Calculated properties

a mean-field microkinetic model on RPBE//rev-vdW-DF2 (worse than guessing on published processes) predicts that thermal ALD of TiSi2 on Si-terminated C49-TiSi2(021) (axes a < c < b) from Ti(N(CH3)2)2Cl2, then SiH2I2 (doses: 10 Pa for 2 s then 100 Pa for 10 s, with 5 s purges) (remark: this model missed its lab check; growth from the precursor alone may be false; the model has no sink for the precursor's carbon, so any that stays limits growth; some by-products' volatility is assumed; no growth of TiSi2; that may be false, as this functional puts deposition too far uphill) has a net per-cycle Si growth at 400 °C of 0.00 atoms/nm² and a net per-cycle Ti growth at 400 °C of 0.00 atoms/nm².